DFT results

1. elementary step CH3CH(CH3)OH* ⟶ CH3CH(CH3)O* + H* on a Rh(111) surface precovered with hexafluoroacetylacetonate at 1.3 nm⁻², 1.57 nm² cell, hfac: hexafluoroacetylacetonate: optB88-vdW//rev-vdW-DF2 (remark: the same calculation in rev-vdW-DF2 missed its lab check on clean surfaces' barriers; the barrier may be too high, as the path starts above the reactants' lowest state) ETS − EIS, with the adsorbed reactant as initial state 1.21 eV
2. amorphous oxide with a metal composition of In:Ga:Zn = 1:1:2, Zn atom (with a share of the trapped electrons; neighbours O at 1.95, 2.02 and 2.10 Å; nearest metal In at 2.69 Å; 1.61 Å from the defect) at an O vacancy (charge 0; the missing O was bonded to 2 In and 2 Zn; nearest metals Zn at 1.6 Å, In at 1.9 Å, In at 2.4 Å, Zn at 2.6 Å and Ga at 3.3 Å): LAK ΔSCF on r2SCAN geometries (remark: not checked against measurements; a learned potential made the glass) Zn 2p BE shift vs. mean Zn BE of the defect-free film -0.01 eV
3. a-InZnO (In:Zn = 2:1), O atom (bonded to 3 In; 2.98 Å from the defect) at an O vacancy (charge +2; the missing O was bonded to 3 In; nearest metals In at 2.3 Å, In at 2.3 Å, In at 2.4 Å, Zn at 3.1 Å and In at 3.6 Å): LAK on r2SCAN geometries (remark: such values missed their lab check; a learned potential made the glass) ¹⁷O quadrupolar coupling constant C_Q 5.39 MHz
4. interstitial H near the interface of SiO2 on relaxed Si0.25Ge0.75(001), 0.6 Å into the Si0.25Ge0.75 from interface 2, bonded to 2 Si at charge +1, bonded to 1 Si at charge -1, Fermi level at the VBM of Si0.25Ge0.75, against H2 molecules: HISS (remark: one site in one model; its rebonding leaves an atom further out short of a bond; not checked against measurements) formation energy of the 0 charge state 1.40 eV, formation energy of the -1 charge state 1.63 eV